Calculated properties

crystal	system	functional	remark	removal energy (at the easiest site found, with any ligands taken from the surface) [eV]
SiO2(0001) α-quartz slab, initially clean with siloxane termination, following replacement of oxygen by chlorine (7.0 O nm⁻², 2 Cl for each)	removal of one surface atom as SiCl4(g), 1.44 nm² cell	HSE06//r2SCAN+rVV10	not checked against measurements; a rebuilt layer, which a real surface needn't reach; an upper bound	-0.67
Ge(111), with one H on each top Ge atom, after replacing 4.8 H per nm² by Br	removal of one surface atom as GeBr4(g), 1.25 nm² cell	RPBE//r2SCAN+rVV10	not checked against measurements; an upper bound	3.17
rearranged F-containing amorphous Al2O3 after replacement of 5.4 O/nm² with 2 F each	removal of one surface atom as AlF3(g), 1.11 nm² cell	HSE06//r2SCAN+rVV10	not checked against measurements; a rebuilt layer, which a real surface needn't reach; an upper bound; one patch of a glass that a learned potential made	3.25
initially bare Si-Co-Si-trilayer-terminated CoSi2(111) after adsorption of 16.4 N per nm²	removal of one surface atom as Co(g), 1.10 nm² cell	r2SCAN+rVV10	not checked against measurements; a rebuilt layer, which a real surface needn't reach; an upper bound; r2SCAN+rVV10's magnetism here may be an artefact	4.69
initially adsorbate-free β-Si3N4(0001) surface in a rearranged configuration, at an adsorbed HF loading of 2.7/nm²	removal of one surface atom as NH3(g), 1.50 nm² cell	RPBE//r2SCAN+rVV10	not checked against measurements; a rebuilt layer, which a real surface needn't reach; an upper bound	8.64
SrTiO3(001) (tetragonal, SrO-terminated), bare before adsorption of 2.5 HBr per nm²	removal of one surface atom as H2O(g), 1.21 nm² cell	rev-vdW-DF2//r2SCAN+rVV10	not checked against measurements; an upper bound	1.19
Cl adsorbed on clean Au(100), coverage 17.8 nm⁻²	removal of one surface atom as AuCl3(g), 1.34 nm² cell	rev-vdW-DF2//r2SCAN+rVV10	not checked against measurements; a lower structure may exist; a rebuilt layer, which a real surface needn't reach; an upper bound	2.22
reorganized form of the bare monoclinic HfO2 (001) facet after HBr adsorption to a coverage of 11.4 nm⁻²	removal of one surface atom as H2O(g), 1.05 nm² cell	RPBE//r2SCAN+rVV10	not checked against measurements; a rebuilt layer, which a real surface needn't reach; an upper bound	0.32
amorphous Si2N2O with 1.7 NH2, 3.4 OH and 3.4 NH per nm², after adsorbing 6.8 HCl per nm²	removal of one surface atom as H2O(g), 1.18 nm² cell	rev-vdW-DF2//r2SCAN+rVV10	not checked against measurements; a rebuilt layer, which a real surface needn't reach; an upper bound; one patch of a glass that a learned potential made; the starting surface has a lower form	1.51
restructured pre-fluorinated rutile TiO2(110) carrying terminal and bridge-bonded F, following adsorption of 5.2 HF molecules per nm²	removal of one surface atom as TiF4(g), 1.15 nm² cell	rev-vdW-DF2//r2SCAN+rVV10	not checked against measurements; a rebuilt layer, which a real surface needn't reach; an upper bound; sensitive to the slab's thickness	0.97
rearranged fluorinated (0001) surface of hexagonal La2O3, with F, after uptake of 1.7 HF per nm²	removal of one surface atom as LaF3(g), 1.20 nm² cell	HSE06//r2SCAN+rVV10	not checked against measurements; a rebuilt layer, which a real surface needn't reach; an upper bound	4.81
pristine GaAs(110) after adsorption of 0.7 HCl/nm²	removal of one surface atom as GaCl(g), 1.35 nm² cell	RPBE//r2SCAN+rVV10	not checked against measurements; an upper bound	1.46
initially bare Ir(100), after adsorbing 10.2 I per nm²	removal of one surface atom as IrI3(g), 1.18 nm² cell	r2SCAN+rVV10	not checked against measurements; a rebuilt layer, which a real surface needn't reach; an upper bound	3.25
4H-SiC(000-1) with one H per top C atom, after an uptake of 12.2 O nm⁻²	removal of one surface atom as Si(g), 0.98 nm² cell	rev-vdW-DF2//r2SCAN+rVV10	not checked against measurements; a rebuilt layer, which a real surface needn't reach; an upper bound; on the hexagonally stacked one of this polytype's two terraces	12.53
(001) surface of monoclinic WO3, bare at first, then loaded with 3.7 HCl per nm²	removal of one surface atom as WO2Cl2(g), 1.08 nm² cell	HSE06//r2SCAN+rVV10	not checked against measurements; an upper bound	2.51
Si0.5Ge0.5(100) p(2×2) buckled-dimer surface with 3.3 Cl atoms nm⁻² adsorbed on the initially clean surface	removal of one surface atom as SiCl(g), 1.23 nm² cell	RPBE//r2SCAN+rVV10	not checked against measurements; an upper bound; one random arrangement of the alloy	3.88